r2SCAN run on Si(111) with a monolayer of Cl in on-top sites (one per top-layer Si), recoil ejection of Cl from the surface, kick 25° from the outward normal at a random open azimuth to the Cl atom, which has 1 Cl-Si bond to the surface and is outermost, 1.15 nm² cell at 0 K (remark: Bader's method divides the host's own bonds unreliably) finished: average net atomic charge (Bader) per Si atom bonded to it before the recoil is applied = 0.76 e